First-principles data

[DD-PBE0 on HSE06 geometries] monoclinic ZrO2 (P2_1/c), lanthanum incorporated on the zirconium sublattice, charge +1, spin 1, about C1 symmetry, nucleus: Zr with 7 O at 2.03 to 2.33 Å, 3.96 Å from the atom with the most spin (remark: a lower, rearranged state exists; the isotropic part is numerically unsure by about 3 MHz; the isotropic part lacks core polarization): isotropic ⁹¹Zr hyperfine coupling a = -4.01 MHz